DFT results

Within r²SCAN+rVV10, tetragonal (P42/nmc) HfO2 with Al on 12.5% of the cation sites and Ta on 12.5% of the cation sites (stress-free, one quasi-random Hf24Al4Ta4O64 cell) (remark: not checked against measurements; the tetragonal cell is distorted, and is tetragonal only on average) is found to have a theoretical band gap (counting any defect levels) of 4.12 eV. O2 adsorbed on bare Ge(100), with buckled dimers (p(2×2)) (coverage 0.78 per nm², intact) was studied in r²SCAN+rVV10 (remark: at best metastable, as a reacted form is lower in r2SCAN+rVV10), where its net Bader charge on the adsorbate equals -1.19 e, its vacuum level shift on adsorption equals 0.49 eV and its magnitude of the adsorbate's Hirshfeld spin moment equals 0.00 μB. An O atom (bonded to 2 In and 2 Zn; 3.67 Å from the defect) at interstitial H (charge -1; as a hydroxyl; nearest metals Zn at 2.1 Å, In at 2.4 Å, Zn at 2.5 Å, Zn at 2.6 Å and Zn at 2.9 Å) in a-In–Ga–Zn–O with cation ratio In:Ga:Zn = 5:1:6 was studied in DFT-r2SCAN (remark: not checked against measurements; a learned potential made the glass; the structure isn't a minimum in HSE06; it may ionize in a larger cell; metals trap two of the electrons, and in HSE06 such forms are almost never as stable as charge +1; includes a lasting rearrangement of the glass; without the cell's charged background, about 0.2 eV higher per unit of positive charge; with the core hole its sign may differ), where its initial-state O 1s binding-energy shift (relative to its element's mean in the defect-free film) equals 0.11 eV and its initial-state O 1s binding-energy shift (relative to the same atom without the defect) equals 0.06 eV. Within ωB97M-V//r²SCAN+rVV10, the reaction C4H10O3P* + H2O → BuPO3H2 + OH* at a full inhibitor layer of butylphosphonic acid (bound by BuPO3H2 + OH* → PC4H10O3* + H2O; 3.3 per nm²) on amorphous HfO2 with 6.7 OH per nm² (1.19 nm² cell) (remark: r2SCAN+rVV10 missed its lab check on layers' densities and losses; includes a rearrangement of the surface; one patch of a glass that a learned potential made; the saddle may be that of another motion) is found to have an activation barrier (from the adsorbed state) of 0.89 eV. The (B_Si + V_Si) complex in zinc-blende Si0.5Ge0.5 (an ordered alloy, charge 0, spin 1/2, about Cs symmetry) was studied in PBEsol on HSE06 geometries, where its net spin on all the B atoms equals 0.01 electrons, its net spin on all the Ge atoms equals 0.63 electrons and its net spin on all the Si atoms equals 0.36 electrons. Within ωB97M-V//ωB97X-D3(BJ), the protonolysis reaction MoO2Br2(g) + CH3OH(g) → MoO2(CH3O)Br(g) + HBr(g) (remark: this method missed its lab check on transition metals' reaction enthalpies) is found to have a reaction enthalpy at 298 K of 5.7 kJ/mol, a Gibbs energy of reaction at 100 °C and 1 bar of 7.1 kJ/mol, a Gibbs energy of reaction at 200 °C and 1 bar of 7.9 kJ/mol, a Gibbs energy of reaction at 300 °C and 1 bar of 8.6 kJ/mol and a Gibbs energy of reaction at 400 °C and 1 bar of 9.2 kJ/mol. Within r²SCAN+rVV10//rev-vdW-DF2, MoO(HCl)(NH2)Cl3 on Mo/N-terminated β-Mo2N(001) (remark: the same calculation in rev-vdW-DF2 missed its lab check; may include the slab's own magnetism; some starts fell apart, so it may be short-lived) is found to have a formation energy (against Mo(s), HCl(g), NH3(g), H2O(g) and H2(g)) of -5.74 eV. substitutional N at the O site in a-InGaZnO with In:Ga:Zn = 2:3:1 (at an O site originally bonded to Ga at 1.86 Å, In at 2.05 Å, Ga at 2.23 Å, Fermi level at the conduction band minimum, against ½N2 and ½O2) was studied in DD-PBE0 (remark: a learned potential made the glass; not checked against measurements, and a related check on crystals missed; one site in one model; may include the glass's own relaxation), where its formation energy (charge +1) equals 5.57 eV and its formation energy (charge -1) equals 2.96 eV. As_O in YAG (yttrium aluminium garnet) (in the growth that favours it most, with chemical potentials relative to the elements of 0 eV for As and -4.3 eV for O) was studied in r²SCAN with HSE06 band edges (remark: an unsure finite-size correction; not checked against measurements), where its formation energy with Fermi level at valence band top (charge +5) equals -8.23 eV, its formation energy with Fermi level at valence band top (charge +4) equals -6.11 eV and its formation energy with Fermi level at valence band top (charge +3) equals -3.77 eV. A Si atom (in SiH; bonded to H, and to 3 Ru of the surface) of reacted SiH4 (split into SiH2 (on Ru) and 2 × H (on Ru)) on O-precovered Ru(0001) (0.25 ML, hcp sites, 2×2) (coverage 0.99 per nm²) was studied in PBEsol ΔSCF on r²SCAN+rVV10 geometries (remark: not checked against measurements; other products may be lower), where its core-level Si 2p3/2 binding-energy shift (relative to Si bonded to 4 H in gaseous SiH4, after adding the adsorbate-free surface's work function) equals -2.22 eV. Within RPBE on rescaled r²SCAN geometries, one additional H atom incorporated in an amorphous Ti42Si8N50 matrix (in one cell, at the highest saddle of the easiest endless path, with nearby atoms Ti 1.84, Ti 2.00, Ti 2.14 Å away, without zero-point energy) (remark: not checked against measurements; for H in metallic glasses such barriers are mostly above the measured ones; a learned potential made the glass) is found to have an activation energy of permeation (per atom, from H2 gas) of 1.42 eV and an activation energy of diffusion of 1.93 eV. Within rev-vdW-DF2 on r²SCAN+rVV10 geometries, one H atom on free-standing monolayer h-BN with a divacancy (where it lands) is found to have a net spin moment of 1 μB.